According to r2SCAN, BiGaO3 (Pc) has a magnetic moment of 0.0 μB/atom. According to r2SCAN+rVV10, Na$_2$HgGe (Cmcm) has a bulk modulus of 26 GPa. At the r2SCAN level, the (21-30) surface of Nb2MnFe3 (P63/mmc) shows a surface energy of 2.7 J/m2. At the r2SCAN+rVV10 level, Th2CoC2 (I4/mmm) shows a volume of 17 Å³/atom. According to r2SCAN+rVV10, ScMn$_3$P$_3$ (P2$_1$/m) has a largest atomic moment of 3.13 μB, a magnetisation of 0.00 T, a size of the spin polarisation at Fermi level of 0.00 % and a lead of parallel spins over the best other order of -169 meV per magnetic atom. At the r2SCAN level, LiTa$_{12}$O$_{12}$ (P4/mmm) shows a volume of 12 Å³/atom. At the r2SCAN level, Cs$_4$OI$_2$ (I4/mmm) shows a formation energy of -1.5 eV/atom. At the r2SCAN+U level, Ce2O3 (P-3m1) shows a magnetic moment of 0.0 μB/atom. According to r2SCAN+U+rVV10, Cu2TiO4 (C2/c) has a volume of 11 Å³/atom. At the r2SCAN level, LaCoGe (P4/nmm) shows a largest atomic moment of 1.48 μB, a magnetisation of 0.00 T and a size of the spin polarisation at Fermi level of 0.00 %. In the lab, Al3BC3 (phase not stated) shows a density of 2.58 g/cm³ (ceramic). At the r2SCAN level, Al3BC3 (Pnma) shows a density of 2.66 g/cm³, an energy above competing phases of -30 meV/atom and a cohesive energy of 5.91 eV/atom. According to r2SCAN, InMo$_2$N$_3$ (Cmcm) (remark: the magnetic order is undecided) has a magnetic moment of 0.0 μB/atom. At the r2SCAN level, SrAg2S2 (I41/amd) shows a volume of 24 Å³/atom. According to r2SCAN, TlCu3Ti2Te5 (Cmcm) has a shear modulus of 22 GPa and a Young's modulus of 58 GPa. At the r2SCAN+rVV10 level, Na$_2$PdTe$_2$ (Cmc2$_1$) shows a magnetic moment of 0.0 μB/atom. At the HSE06 level, LiAg$_2$F$_6$ (Pc) shows a computed least direct gap of 1.83 eV. At the r2SCAN+rVV10 level, Zn$_3$Be$_2$O$_5$ (Pna2$_1$) shows a volume of 9 Å³/atom. At the HSE06 fit to orders level, CaMn$_3$O$_4$ (Pmn2$_1$) (transition: Néel) shows a Curie-Weiss temperature by the fit to orders in HSE06 of -758 K. According to r2SCAN, YPdRuO$_5$ (Pnnm) has a density of 6.51 g/cm³, an energy above competing phases of 126 meV/atom and a cohesive energy of 5.34 eV/atom. According to r2SCAN+rVV10, Mg3O2(SeO3) (P-1) has a formation energy of -2.3 eV/atom. According to r2SCAN, Y$_2$MgO$_4$ (Fd$\bar{3}$m) has a density of 4.41 g/cm³, an energy above competing phases of 189 meV/atom and a cohesive energy of 6.47 eV/atom. According to r2SCAN, Co$_3$Ni$_4$ (Immm) has a largest atomic moment of 2.02 μB, a magnetisation of 1.33 T, a size of the spin polarisation at Fermi level of 59 % and a lead of parallel spins over the best other order of 38 meV per magnetic atom. At the G0W0 with the Bethe-Salpeter equation (from r2SCAN) level, Nd2NI3 (P-1) (remark: 4f levels left out) shows a computed optical gap by G0W0 and the Bethe-Salpeter equation of 3.80 eV, an energy of the lowest direct exciton by G0W0 and the Bethe-Salpeter equation of 3.83 eV and a computed binding energy of the exciton that the optical gap counts of 0.47 eV. When KH2PO4 (I-42d) is measured, the band gap is 7.0 eV (298 K). According to HSE06, orthorhombic monopotassium phosphate has a computed band gap of 7.4 eV.